Simulation summary

Compound  Theory  Remark  Reaction enthalpy at 298 K [kJ/mol]
the gas-phase reaction Cu(OEt) → CuH + MeCHO  r2SCAN-D4//PBE0-D3(BJ)  not checked against measurements  57.4